First-principles data

## amorphous InGaZnO₄ cooled from the melt at 270 K/ps, Zn atom (bonded to 4 O at 1.90 to 2.00 Å), defect-free quenched configuration #1
r²SCAN results
remark: such values missed their lab check; a learned potential made the glass
nuclear quadrupole coupling constant C_Q of ⁶⁷Zn: -21.4 MHz
ηQ: 0.51